## monoclinic AlInGa4P4As2 (Cm, No. 8)
GGA-PBEsol results
lattice constant a: 6.838 Å
lattice constant b: 11.86 Å
lattice constant c: 6.838 Å
density: 4.415 g/cm³
mean distance to the nearest neighbour: 2.386 Å
β of the conventional cell: 109.7 °

## Li4BaP2 (I41/amd), (110) surface, 6.6 Å film
vdW-DF-cx results
ionization potential: 2.9 eV

## orthorhombic Ta3VO8 (Cmmm, No. 65), neutral oxygen vacancy defect (Va_{O}) (site 1 of 3), supercell size: 24 atoms, reference: pure elements
GGA-PBE results
formation energy: 5.7 eV

## rhombohedral ZnAl (R-3m, No. 166), neutral aluminum vacancy defect (Vac_{Al}), 50 atoms per supercell
LDA results
remark: doubtful: the k-mesh, or the interpolation on it, may be too coarse
density of states within about 0.4 eV of the Fermi level: 0.327 states/eV per atom